orthorhombic ZnMgF$_{4}$ (#30); r2SCAN meta-GGA; powder d 0.07 pm/V; largest d with pump and harmonic polarised alike 0.10 pm/V; Miller ratio 0.039 pm/V